First-principles data

Cs3Rh2O4 [No. 63] was studied in r2SCAN, where its c-axis hole effective mass equals 1.6 m_0, its hole effective mass along b equals 12 m_0 and its hole effective mass along the a axis equals 19 m_0.

Within r²SCAN+rVV10, LiBi2Cl7 [No. 2] is found to have an effective mass of holes at 3° to the b-axis of 0.80 m_0, a mh at 3° to the (001) plane normal of 5.2 m_0 and a hole effective mass at 17° from the a axis of 12 m_0.

Cs2Ag2PbF6 [C2/m] was studied in r2SCAN, where its mh at 12° to the (001) plane normal equals 2.2 m_0, its hole effective mass along b equals 3.1 m_0 and its hole effective mass at 12° from the a axis equals 7.9 m_0.

Ba2TmO3F [No. 129] was studied in r2SCAN, where its effective hole mass parallel to the ab plane equals 0.99 m_0.

Within r2SCAN, Y6CrO12 [R-3] is found to have an effective hole mass parallel to the ab plane of 3.2 m_0 and a c-axis hole effective mass of 5.7 m_0.

Within r²SCAN+rVV10, C13H19ClO3 [No. 4] is found to have a hole effective mass along b of 4.6 m_0.

MnIn2Se2S2 [C2] was studied in r²SCAN+rVV10, where its hole effective mass along b equals 1.2 m_0, its mh at 9° to [001] equals 1.6 m_0 and its hole effective mass at 9° from the normal to the bc plane equals 3.7 m_0.

Within r²SCAN+U, Gd2NiO4 [I4/mmm] is found to have an effective hole mass parallel to the ab plane of 0.65 m_0.

CuPtWO6 [No. 7] was studied in r2SCAN, where its mh at 4° to the (001) plane normal equals 1.9 m_0, its hole effective mass at 4° from the a axis equals 8.6 m_0 and its hole effective mass along b equals 17 m_0.

Within r2SCAN, TlCaHfF7 [No. 63] is found to have a hole effective mass along b of 3.7 m_0, a hole effective mass along the a axis of 11 m_0 and a c-axis hole effective mass of 11 m_0.

Hg2CdGeF6 [No. 12] was studied in r²SCAN+rVV10, where its effective mass of holes in the [101] direction equals 1.5 m_0, its hole effective mass along b equals 3.1 m_0 and its mh at 21° to [001] equals 18 m_0.

PmCu3S3 [No. 148] was studied in r2SCAN, where its effective hole mass parallel to the ab plane equals 0.51 m_0 and its c-axis hole effective mass equals 1.3 m_0.